Calculations on HfBaSi3O9 [P321, trigonal] with HSE06 yield a theoretical direct gap E$_g$^dir of 6.38 eV. Calculations on a substitutional Al impurity at the Mg site in ordered Mg$_{0.5}$Zn$_{0.5}$SiN$_2$ [Pc] with a hydrogen-like model (on r2SCAN's band mass) (remark: a hydrogen-like estimate) yield an ionisation energy of the Al donor (E$_{CBM}$ − E$_D$) from HSE06 of 0.06 eV and a min(E$_T$ − E$_V$, E$_C$ − E$_T$) for the deepest defect level in HSE06 of 0.06 eV. With r2SCAN+rVV10, we obtain for the (150) face of ThSi (thorium monosilicide) [Cmcm] a vacuum work function of 3.14 eV. Calculations on LiHfPtGa [F-43m] with r2SCAN+rVV10 yield a B$_0$ of 153 GPa. Calculations on ZrTaVIr$_3$Sn$_2$Bi [Cm] with HSE06 yield a theoretical band-gap energy of 1.50 eV. With r2SCAN+rVV10, we obtain for Cs$_2$C$_{14}$Te$_3$ [P1] a ΔH$_f$ of -0.18 eV/atom. Calculations on a (001)-oriented TaNi$_2$Pd surface [P2$_1$/m] (slab: large) with BEEF-vdW, on RPBE's structures yield a ΔE$_{ads}$ of C* (DFT, BEEF-vdW) of 3.24 eV, a ΔE$_{ads}$ of O* (DFT, BEEF-vdW) of -0.93 eV and a difference in adsorption energies ΔE$_{ads}$(C) − ΔE$_{ads}$(O) at the BEEF-vdW level of 4.17 eV. Calculations on LiTaN$_2$ [R$\bar{3}$m] with r2SCAN yield a shear elastic modulus of 104 GPa and a Young's modulus (Y) of 253 GPa. Calculations on a (10$\bar{1}$0)-oriented AlNbN$_2$ surface [P6$_3$mc] with r2SCAN yield a surface energy σ of 2.19 J m⁻². Calculations on a (103)-oriented NiInSb$_2$ surface [I$\bar{4}$2d] (spin-restricted) with r2SCAN+rVV10 yield a vacuum work function of 4.51 eV. Calculations on the (001) surface of Sr2VO4I [Pbcm] with r2SCAN yield a surface energy σ of 0.50 J m⁻². With r2SCAN, we obtain for Fe14AlSi [P4/mmm] a mean formation energy of a set of vacancies of 1.42 eV.